First-principles data

| crystal | space group | system | functional | remark | result |
|---|---|---|---|---|---|
| NiMoNb2Ti2 | No. 99 | - | PBEsol | - | density of electronic states g(E) within roughly 0.2 eV on either side of the Fermi level 1.071 states/eV per atom |
| Sn3Co2 | No. 194 | - | PBEsol | - | density of electronic states g(E) within roughly 0.2 eV on either side of the Fermi level 0.739 states/eV per atom |
| Hf6Bi2P | P-62m | - | r²SCAN | - | density of electronic states g(E) within roughly 0.2 eV on either side of the Fermi level 0.610 states/eV per atom |
| ZrIrTe4 | No. 10 | - | LDA | - | density of electronic states g(E) within roughly 0.2 eV on either side of the Fermi level 0.465 states/eV per atom |
| Nb2Pt3 | I4/mmm | - | r²SCAN | - | density of electronic states g(E) within roughly 0.2 eV on either side of the Fermi level 0.529 states/eV per atom |
| Co2N | P42/mnm | - | BLYP | - | density of electronic states g(E) within roughly 0.2 eV on either side of the Fermi level 1.010 states/eV per atom |
| Cu4W | No. 166 | on the lattice of WPd4 | HSE06 | - | density of electronic states g(E) within roughly 0.2 eV on either side of the Fermi level 0.415 states/eV per atom |
| CrCaO2 | No. 123 | - | LDA (VWN) | not the ground state | density of electronic states g(E) within roughly 0.2 eV on either side of the Fermi level 0.799 states/eV per atom; ⟨vF⟩ 2.221 10⁵ m/s; spin polarization P close to the Fermi level 49.34 %; largest on-site spin moment 2.267 μB |
| MoZrW2C4 | P2/m | - | HISS | - | density of electronic states g(E) within roughly 0.2 eV on either side of the Fermi level 0.323 states/eV per atom |
| Al3Ir2 | No. 139 | - | revTPSS | - | density of electronic states g(E) within roughly 0.2 eV on either side of the Fermi level 0.610 states/eV per atom |
| NiTi3S6 | No. 148 | +3% uniaxial strain along [1-100] | GFN1-xTB (tight binding) | doubtful: it relaxed to a cell whose proportions differ from the given one's by over 8% | density of electronic states g(E) within roughly 0.2 eV on either side of the Fermi level 2.182 states/eV per atom; energy relative to the unstrained structure 4.199 meV atom⁻¹; σ (uniaxial, tension positive) 2.384 GPa |
| AlZnCoBa | No. 160 | +4.5% biaxial strain in the (11-20) plane | OFR2 | - | density of electronic states g(E) within roughly 0.2 eV on either side of the Fermi level 0.829 states/eV per atom; ⟨vF⟩ 3.064 10⁵ m/s |
| Cu3WTi4 | No. 123 | - | PBEsol | - | density of electronic states g(E) within roughly 0.2 eV on either side of the Fermi level 1.000 states/eV per atom; spin polarization P close to the Fermi level -0.26 %; largest on-site spin moment 0.487 μB |
| Cu7Ni | No. 139 | - | optB86b-vdW | - | density of electronic states g(E) within roughly 0.2 eV on either side of the Fermi level 0.384 states/eV per atom |
| Ni5Co | No. 189 | +2% biaxial strain in the (0001) plane | r²SCAN | - | density of electronic states g(E) within roughly 0.2 eV on either side of the Fermi level 1.407 states/eV per atom; spin polarization P close to the Fermi level -79.35 %; largest on-site spin moment 2.061 μB; energy relative to the unstrained structure 9.738 meV atom⁻¹; ⟨σ∥⟩ (tension positive) 7.297 GPa |
| Ga4Cu2VZr | No. 99 | +3% uniaxial strain along [100] | PBEsol | - | density of electronic states g(E) within roughly 0.2 eV on either side of the Fermi level 0.541 states/eV per atom; energy relative to the unstrained structure 6.210 meV atom⁻¹; σ (uniaxial, tension positive) 4.494 GPa |
| Ga3NiY4 | No. 44 | - | HSE06 | - | density of electronic states g(E) within roughly 0.2 eV on either side of the Fermi level 0.613 states/eV per atom |
| NbNi3 | Pmmn | -2% uniaxial strain along [100] | r2SCAN+rVV10 | - | density of electronic states g(E) within roughly 0.2 eV on either side of the Fermi level 0.611 states/eV per atom; energy relative to the unstrained structure 4.732 meV atom⁻¹; σ (uniaxial, tension positive) -6.315 GPa |
| CdMn3O4 | No. 47 | - | r²SCAN | not the ground state | density of electronic states g(E) within roughly 0.2 eV on either side of the Fermi level 0.135 states/eV per atom; spin polarization P close to the Fermi level 99.99 %; largest on-site spin moment 4.559 μB |
| HfTi4N5 | Immm | +1% uniaxial strain along [010] | LAK | - | density of electronic states g(E) within roughly 0.2 eV on either side of the Fermi level 0.398 states/eV per atom |
| YGe2 | I41/amd | +1% biaxial strain in the (001) plane | HSE06 | - | density of electronic states g(E) within roughly 0.2 eV on either side of the Fermi level 0.281 states/eV per atom; energy relative to the unstrained structure 2.139 meV atom⁻¹; ⟨σ∥⟩ (tension positive) 1.647 GPa |
| GeCSn6 | Cmm2 | - | HSE06 | doubtful | density of electronic states g(E) within roughly 0.2 eV on either side of the Fermi level 0.187 states/eV per atom |
| Zn3Pt2Nd | No. 191 | - | rMS-RPBEl | doubtful | density of electronic states g(E) within roughly 0.2 eV on either side of the Fermi level 0.930 states/eV per atom; spin polarization P close to the Fermi level 52.42 % |
| Ir4ScMg | No. 216 | +1% uniaxial strain along [111], other dimensions held | r2SCAN+SOC | - | density of electronic states g(E) within roughly 0.2 eV on either side of the Fermi level 0.882 states/eV per atom |
| In2Ga3As2Bi3 | No. 44 | +1.5% biaxial strain in the (001) plane, other dimensions held | SOGGA | - | density of electronic states g(E) within roughly 0.2 eV on either side of the Fermi level 0.122 states/eV per atom |
| LuYTl6 | P4/mmm | - | PBEsol | - | density of electronic states g(E) within roughly 0.2 eV on either side of the Fermi level 0.454 states/eV per atom |
| TiGe2 | No. 139 | on the lattice of WGe2 | r²SCAN | - | density of electronic states g(E) within roughly 0.2 eV on either side of the Fermi level 0.795 states/eV per atom; ⟨vF⟩ 4.792 10⁵ m/s |
| AlCo3 | Pm-3m | +1.5% biaxial strain in the (001) plane | HLE17 | - | density of electronic states g(E) within roughly 0.2 eV on either side of the Fermi level 0.597 states/eV per atom; ⟨vF⟩ 3.130 10⁵ m/s; spin polarization P close to the Fermi level -44.70 %; largest on-site spin moment 1.480 μB |
| BaCu2AlS4 | I-42m | - | AM05 | - | density of electronic states g(E) within roughly 0.2 eV on either side of the Fermi level 0.489 states/eV per atom |
| Ir6AgNi | No. 123 | - | PBEsol | - | density of electronic states g(E) within roughly 0.2 eV on either side of the Fermi level 1.529 states/eV per atom; spin polarization P close to the Fermi level -13.63 %; Hill-averaged shear modulus GH 133.6 GPa; Young's modulus E in the Hill approximation 351.3 GPa; elastic stiffness coefficient c11 449.5 GPa; elastic stiffness coefficient c12 251.3 GPa |
| Mo3MnGa2C2 | P3m1 | - | r²SCAN | - | density of electronic states g(E) within roughly 0.2 eV on either side of the Fermi level 0.519 states/eV per atom; spin polarization P close to the Fermi level -3.59 %; largest on-site spin moment 2.808 μB |
| CuMgSb2 | No. 129 | - | PBEsol | - | density of electronic states g(E) within roughly 0.2 eV on either side of the Fermi level 0.434 states/eV per atom |